Computed values

Task: estimate the HSE result for AuAgCu (Imm2, orthorhombic).
Answer: formation energy -0.02 eV/atom

Task: estimate the HSE result for NbNi₂Al₃ (P4/mmm, tetragonal) (remark: doubtful: it includes the strain energy of another functional's geometry).
Answer: formation energy -0.63 eV/atom

Task: estimate the r²SCAN result for MgCu₂O₄ (Pmna, orthorhombic).
Answer: formation energy -1.23 eV/atom

Task: estimate the r²SCAN result for Eu2NiPdZn2Al4 (Amm2).
Answer: formation energy -0.52 eV/atom